Calculated properties

ordered In0.25Al0.75P0.5As0.5 in Cmm2, No. 35
functional: DFT (PBEsol)
remark: without LO-TO splitting
highest zone-center phonon frequency: 406 cm-1

η-AuSn4 in Ccce, No. 68, +0.8% uniaxial deformation along [001]
functional: PET-OMat-S (machine-learned potential)
remark: without LO-TO splitting
highest zone-center phonon frequency: 128 cm-1